{"formula": "CdHg2SeTe2", "sg": "P3m1", "case": "+3.6% shear strain between [1-100] and [11-20]", "xc": "HSE06", "remark": "doubtful: the gap is so narrow that the bands may be crossed or inverted", "calculated band gap [eV]": 0.1}